First-principles data

Task: estimate the r2SCAN on HSE06 geometries result for vanadium substituting for B in c-BN (charge 0, spin 1, about Td symmetry, nucleus: V with 4 N at 1.83 Å, part of the defect and with the most spin) (remark: transition-metal guests' couplings missed their lab check; the orbital term is left out, and may be large).
Answer: ⁵¹V anisotropic hyperfine coupling constant b (A_∥ = A_iso + 2b) 0.00 MHz